PBEsol predicts that ordered Sc₀.₂₅Al₀.₇₅N(010) surface [Cm, no. 8] (film 6.4 angstroms in thickness) has a CBM depth below vacuum of 2.53 eV.